amorphous In-Ga-Zn oxide (In:Ga:Zn = 1:4:1), O atom (bonded to 2 In and 1 Ga; 3.01 Å from the defect) at an O vacancy (charge 0; the missing O was bonded to 1 In and 2 Ga; nearest metals Ga at 1.6 Å, Ga at 1.7 Å, In at 2.0 Å, Ga at 3.0 Å and Ga at 3.3 Å) by r2SCAN (remark: not checked against measurements; a learned potential made the glass; with the core hole its sign may differ) -> initial-state O 1s core-level shift (CLS) from the mean O binding energy in the defect-free film -0.62 eV, O 1s BE shift (initial state only, same atom, defective minus pristine) 0.04 eV
amorphous In-Ga-Zn oxide (In:Ga:Zn = 5:1:3), O atom (bonded to 2 In and 2 Zn; 3.07 Å from the defect) at an O vacancy holding one H (charge +1; as H on metal; the missing O was bonded to 3 In and 1 Zn; nearest metals Zn at 1.6 Å, In at 2.1 Å, In at 2.6 Å, Zn at 3.0 Å and In at 3.0 Å) by r2SCAN (remark: not checked against measurements; a learned potential made the glass; without the cell's charged background, about 0.2 eV higher per unit of positive charge; with the core hole its sign may differ) -> initial-state O 1s core-level shift (CLS) from the mean O binding energy in the defect-free film -0.30 eV, O 1s BE shift (initial state only, same atom, defective minus pristine) -0.28 eV
a-InGaZnO (In:Ga:Zn = 10:1:1), O atom (bonded to 4 In; 3.34 Å from the defect) at an O vacancy holding two H (charge 0; as two H on metals; the missing O was bonded to 4 In; nearest metals In at 2.1 Å, In at 2.2 Å, In at 2.3 Å, In at 2.3 Å and In at 3.4 Å) by r2SCAN (remark: not checked against measurements; a learned potential made the glass; with the core hole its sign may differ) -> initial-state O 1s core-level shift (CLS) from the mean O binding energy in the defect-free film -0.30 eV, O 1s BE shift (initial state only, same atom, defective minus pristine) 0.03 eV
InGaZnO4 with an amorphous structure, O atom (bonded to 2 Ga and 1 Zn; to 1 In and 2 Ga without the defect; 2.56 Å from the defect) at an O vacancy holding two H (charge 0; as two H on metals; the missing O was bonded to 2 In and 1 Ga; nearest metals In at 2.0 Å, Ga at 2.0 Å, In at 2.9 Å, Ga at 3.6 Å and Ga at 3.9 Å) by r2SCAN (remark: not checked against measurements; a learned potential made the glass; includes a lasting rearrangement of the glass; with the core hole its sign may differ) -> initial-state O 1s core-level shift (CLS) from the mean O binding energy in the defect-free film -0.08 eV, O 1s BE shift (initial state only, same atom, defective minus pristine) 0.17 eV
a-InGaZnO (In:Ga:Zn = 1:1:2), O atom (bonded to 1 In, 1 Ga and 2 Zn; 3.88 Å from the defect) at an O vacancy (charge +2; the missing O was bonded to 2 Ga and 1 Zn; nearest metals Ga at 1.7 Å, Zn at 1.9 Å, Ga at 1.9 Å, Zn at 3.3 Å and In at 3.3 Å) by r2SCAN (remark: not checked against measurements; a learned potential made the glass; the structure isn't a minimum in HSE06; includes a lasting rearrangement of the glass; without the cell's charged background, about 0.2 eV higher per unit of positive charge; with the core hole its sign may differ) -> initial-state O 1s core-level shift (CLS) from the mean O binding energy in the defect-free film 1.15 eV, O 1s BE shift (initial state only, same atom, defective minus pristine) 0.53 eV
amorphous indium gallium oxide with an atomic In:Ga ratio of 1:5, O atom (bonded to 3 Ga; 3.85 Å from the defect) (the lower in shift of 2 such) at interstitial H (charge +1; as a hydroxyl; nearest metals Ga at 2.4 Å, Ga at 2.6 Å, In at 2.7 Å, Ga at 2.9 Å and Ga at 3.6 Å) by r2SCAN (remark: not checked against measurements; a learned potential made the glass; without the cell's charged background, about 0.2 eV higher per unit of positive charge; with the core hole its sign may differ) -> initial-state O 1s core-level shift (CLS) from the mean O binding energy in the defect-free film -0.22 eV, O 1s BE shift (initial state only, same atom, defective minus pristine) 0.09 eV
amorphous In-Ga-Zn oxide (In:Ga:Zn = 4:1:1), O atom (bonded to 3 In and 1 Zn; 3.47 Å from the defect) at an O vacancy holding two H (charge +2; as one H on metal and a hydroxyl; the missing O was bonded to 3 In and 1 Ga; nearest metals In at 2.2 Å, In at 2.2 Å, In at 2.3 Å, Ga at 2.4 Å and In at 3.1 Å) by r2SCAN (remark: not checked against measurements; a learned potential made the glass; without the cell's charged background, about 0.2 eV higher per unit of positive charge; with the core hole its sign may differ) -> initial-state O 1s core-level shift (CLS) from the mean O binding energy in the defect-free film 0.17 eV, O 1s BE shift (initial state only, same atom, defective minus pristine) 0.06 eV
a-InGaZnO (In:Ga:Zn = 4:2:3), O atom (bonded to 2 In and 1 Zn; 2.95 Å from the defect) at an O vacancy holding one H (charge +1; as H on metal; the missing O was bonded to 1 In, 1 Ga and 2 Zn; nearest metals Ga at 1.7 Å, Zn at 2.1 Å, In at 2.5 Å, Zn at 2.8 Å and Zn at 3.5 Å) by r2SCAN (remark: not checked against measurements; a learned potential made the glass; without the cell's charged background, about 0.2 eV higher per unit of positive charge; with the core hole its sign may differ) -> initial-state O 1s core-level shift (CLS) from the mean O binding energy in the defect-free film -0.24 eV, O 1s BE shift (initial state only, same atom, defective minus pristine) 0.11 eV
a-InGaZnO (In:Ga:Zn = 2:1:2), O atom (bonded to 2 In and 2 Ga; to 1 In and 2 Ga without the defect; 3.27 Å from the defect) at interstitial H (charge -1; as a hydroxyl; nearest metals Zn at 2.3 Å, Ga at 2.5 Å, Ga at 2.5 Å, Zn at 2.6 Å and Zn at 2.8 Å) by r2SCAN (remark: not checked against measurements; a learned potential made the glass; metals trap two of the electrons, and in HSE06 such forms are almost never as stable as charge +1; without the cell's charged background, about 0.2 eV higher per unit of positive charge; with the core hole its sign may differ) -> initial-state O 1s core-level shift (CLS) from the mean O binding energy in the defect-free film 0.48 eV, O 1s BE shift (initial state only, same atom, defective minus pristine) 0.09 eV
amorphous gallium zinc oxide with an atomic Ga:Zn ratio of 1:1, O atom (bonded to 1 Ga and 2 Zn; 2.77 Å from the defect) at an O vacancy (charge +2; the missing O was bonded to 2 Ga and 2 Zn; nearest metals Ga at 1.8 Å, Ga at 2.4 Å, Zn at 2.5 Å, Zn at 2.8 Å and Zn at 2.8 Å) by r2SCAN (remark: not checked against measurements; a learned potential made the glass; includes a lasting rearrangement of the glass; without the cell's charged background, about 0.2 eV higher per unit of positive charge; with the core hole its sign may differ) -> initial-state O 1s core-level shift (CLS) from the mean O binding energy in the defect-free film -0.04 eV, O 1s BE shift (initial state only, same atom, defective minus pristine) 0.10 eV
a-InGaZnO (In:Ga:Zn = 2:1:1), O atom (bonded to 2 In and 2 Ga; 3.18 Å from the defect) at interstitial H (charge +1; as a hydroxyl; nearest metals In at 2.6 Å, In at 2.8 Å, Ga at 2.8 Å, In at 2.9 Å and Ga at 3.1 Å) by r2SCAN (remark: not checked against measurements; a learned potential made the glass; without the cell's charged background, about 0.2 eV higher per unit of positive charge; with the core hole its sign may differ) -> initial-state O 1s core-level shift (CLS) from the mean O binding energy in the defect-free film 0.57 eV, O 1s BE shift (initial state only, same atom, defective minus pristine) 0.27 eV
amorphous indium gallium oxide with an atomic In:Ga ratio of 3:1, O atom (bonded to 3 In and 1 Ga; 3.77 Å from the defect) at interstitial H (charge -1; as a hydroxyl; nearest metals In at 2.6 Å, In at 2.8 Å, In at 2.8 Å, In at 2.9 Å and Ga at 3.0 Å) by r2SCAN (remark: not checked against measurements; a learned potential made the glass; the structure isn't a minimum in HSE06; it may ionize in a larger cell; metals trap two of the electrons, and in HSE06 such forms are almost never as stable as charge +1; includes a lasting rearrangement of the glass; without the cell's charged background, about 0.2 eV higher per unit of positive charge; with the core hole its sign may differ) -> initial-state O 1s core-level shift (CLS) from the mean O binding energy in the defect-free film 0.17 eV, O 1s BE shift (initial state only, same atom, defective minus pristine) -0.02 eV
amorphous In-Zn oxide (In:Zn = 2:1), O atom (of a hydroxyl; neighbours In at 2.13 Å (which has 6 O), In at 2.22 Å (6 O); H at 0.991 Å; 0.99 Å from the defect) at interstitial H (charge -1; as a hydroxyl; nearest metals In at 2.6 Å, Zn at 2.7 Å, In at 2.7 Å, In at 2.7 Å and Zn at 2.8 Å) by r2SCAN (remark: not checked against measurements; a learned potential made the glass; it may ionize in a larger cell; metals trap two of the electrons, and in HSE06 such forms are almost never as stable as charge +1; without the cell's charged background, about 0.2 eV higher per unit of positive charge; with the core hole its sign may differ) -> initial-state O 1s core-level shift (CLS) from the mean O binding energy in the defect-free film 0.01 eV, O 1s BE shift (initial state only, same atom, defective minus pristine) 0.24 eV
a-InGaZnO (In:Ga:Zn = 1:1:4), O atom (bonded to 1 Ga and 3 Zn; 2.81 Å from the defect) at interstitial H (charge -1; as H on metal; nearest metals Zn at 1.7 Å, Zn at 1.8 Å, Zn at 2.2 Å, Zn at 2.7 Å and Zn at 2.9 Å) by r2SCAN (remark: not checked against measurements; a learned potential made the glass; usually not the lowest form at this charge; without the cell's charged background, about 0.2 eV higher per unit of positive charge; with the core hole its sign may differ) -> initial-state O 1s core-level shift (CLS) from the mean O binding energy in the defect-free film 0.48 eV, O 1s BE shift (initial state only, same atom, defective minus pristine) -0.17 eV
a-InGaZnO (In:Ga:Zn = 1:3:2), O atom (neighbours Ga at 1.81 Å (which has 4 O), Ga at 1.82 Å (4 O); 3.42 Å from the defect) at an O vacancy holding one H (charge -1; as H on metal; the missing O was bonded to 1 In, 1 Ga and 1 Zn; nearest metals Zn at 1.5 Å, Ga at 1.6 Å, In at 2.4 Å, Ga at 3.1 Å and Zn at 3.3 Å) by r2SCAN (remark: not checked against measurements; a learned potential made the glass; the structure isn't a minimum in HSE06; metals trap two of the electrons, and in HSE06 such forms are almost never as stable as charge +1; without the cell's charged background, about 0.2 eV higher per unit of positive charge; with the core hole its sign may differ) -> initial-state O 1s core-level shift (CLS) from the mean O binding energy in the defect-free film -0.78 eV, O 1s BE shift (initial state only, same atom, defective minus pristine) -0.35 eV
a-InGaZnO (In:Ga:Zn = 5:1:6), O atom (bonded to 2 In and 2 Zn; 3.76 Å from the defect) at interstitial H (charge +1; as a hydroxyl; nearest metals Zn at 2.6 Å, In at 2.7 Å, In at 2.7 Å, In at 2.9 Å and Zn at 2.9 Å) by r2SCAN (remark: not checked against measurements; a learned potential made the glass; without the cell's charged background, about 0.2 eV higher per unit of positive charge; with the core hole its sign may differ) -> initial-state O 1s core-level shift (CLS) from the mean O binding energy in the defect-free film -0.27 eV, O 1s BE shift (initial state only, same atom, defective minus pristine) -0.08 eV
a-InGaZnO (In:Ga:Zn = 3:1:2), O atom (bonded to 1 Ga and 3 Zn; 2.95 Å from the defect) at interstitial H (charge +1; as a hydroxyl; nearest metals Zn at 2.4 Å, In at 2.5 Å, In at 2.7 Å, Ga at 3.0 Å and In at 3.0 Å) by r2SCAN (remark: not checked against measurements; a learned potential made the glass; without the cell's charged background, about 0.2 eV higher per unit of positive charge; with the core hole its sign may differ) -> initial-state O 1s core-level shift (CLS) from the mean O binding energy in the defect-free film 0.49 eV, O 1s BE shift (initial state only, same atom, defective minus pristine) -0.04 eV
In2O3 with an amorphous structure, O atom (bonded to 4 In; 2.56 Å from the defect) at an O vacancy (charge +2; the missing O was bonded to 4 In; nearest metals In at 2.3 Å, In at 2.5 Å, In at 2.5 Å, In at 2.6 Å and In at 3.1 Å) by r2SCAN (remark: not checked against measurements; a learned potential made the glass; without the cell's charged background, about 0.2 eV higher per unit of positive charge; with the core hole its sign may differ) -> initial-state O 1s core-level shift (CLS) from the mean O binding energy in the defect-free film 0.42 eV, O 1s BE shift (initial state only, same atom, defective minus pristine) 0.23 eV
amorphous indium zinc oxide with an atomic In:Zn ratio of 1:1, O atom (bonded to 4 In; 2.97 Å from the defect) at an O vacancy holding one H (charge +1; as H on metal; the missing O was bonded to 2 In and 1 Zn; nearest metals Zn at 1.9 Å, In at 1.9 Å, In at 2.1 Å, Zn at 3.4 Å and Zn at 3.5 Å) by r2SCAN (remark: not checked against measurements; a learned potential made the glass; without the cell's charged background, about 0.2 eV higher per unit of positive charge; with the core hole its sign may differ) -> initial-state O 1s core-level shift (CLS) from the mean O binding energy in the defect-free film 0.21 eV, O 1s BE shift (initial state only, same atom, defective minus pristine) 0.17 eV
a-InGaZnO (In:Ga:Zn = 2:2:1), O atom (neighbours Ga at 1.89 Å (which has 5 O), In at 2.06 Å (6 O), In at 2.25 Å (5 O)), defect-free, quenched sample 6 by r2SCAN (remark: not checked against measurements; a learned potential made the glass) -> initial-state O 1s core-level shift (CLS) from the mean O binding energy in the defect-free film -0.10 eV
amorphous indium gallium oxide with an atomic In:Ga ratio of 1:1, O atom (bonded to 1 In and 3 Ga; 2.93 Å from the defect) at an O vacancy holding one H (charge -1; as H on metal; the missing O was bonded to 1 In and 2 Ga; nearest metals In at 1.5 Å, Ga at 1.7 Å, Ga at 2.7 Å, Ga at 3.5 Å and In at 3.7 Å) by r2SCAN (remark: not checked against measurements; a learned potential made the glass; metals trap two of the electrons, and in HSE06 such forms are almost never as stable as charge +1; without the cell's charged background, about 0.2 eV higher per unit of positive charge; with the core hole its sign may differ) -> initial-state O 1s core-level shift (CLS) from the mean O binding energy in the defect-free film 0.12 eV, O 1s BE shift (initial state only, same atom, defective minus pristine) 0.15 eV
amorphous Ga2O3, O atom (bonded to 3 Ga; to 4 Ga without the defect; 2.40 Å from the defect) at interstitial H (charge -1; as H on metal; nearest metals Ga at 1.6 Å, Ga at 2.2 Å, Ga at 2.5 Å, Ga at 2.6 Å and Ga at 3.2 Å) by r2SCAN (remark: not checked against measurements; a learned potential made the glass; usually not the lowest form at this charge; includes a lasting rearrangement of the glass; without the cell's charged background, about 0.2 eV higher per unit of positive charge; with the core hole its sign may differ) -> initial-state O 1s core-level shift (CLS) from the mean O binding energy in the defect-free film -0.02 eV, O 1s BE shift (initial state only, same atom, defective minus pristine) -0.10 eV
amorphous gallium zinc oxide with an atomic Ga:Zn ratio of 2:1, O atom (bonded to 3 Ga; 2.68 Å from the defect) at interstitial H (charge -1; as H on metal; nearest metals Ga at 1.7 Å, Ga at 1.8 Å, Ga at 3.2 Å, Ga at 3.3 Å and Ga at 3.6 Å) by r2SCAN (remark: not checked against measurements; a learned potential made the glass; usually not the lowest form at this charge; includes a lasting rearrangement of the glass; without the cell's charged background, about 0.2 eV higher per unit of positive charge; with the core hole its sign may differ) -> initial-state O 1s core-level shift (CLS) from the mean O binding energy in the defect-free film 0.38 eV, O 1s BE shift (initial state only, same atom, defective minus pristine) 0.36 eV
a-InGaZnO (In:Ga:Zn = 1:3:6), O atom (bonded to 4 Zn; 3.30 Å from the defect) at an O vacancy (charge +2; the missing O was bonded to 1 Ga and 3 Zn; nearest metals Ga at 2.1 Å, Zn at 2.4 Å, Zn at 2.4 Å, Zn at 2.6 Å and Zn at 2.9 Å) by r2SCAN (remark: not checked against measurements; a learned potential made the glass; includes a lasting rearrangement of the glass; without the cell's charged background, about 0.2 eV higher per unit of positive charge; with the core hole its sign may differ) -> initial-state O 1s core-level shift (CLS) from the mean O binding energy in the defect-free film 0.37 eV, O 1s BE shift (initial state only, same atom, defective minus pristine) 0.62 eV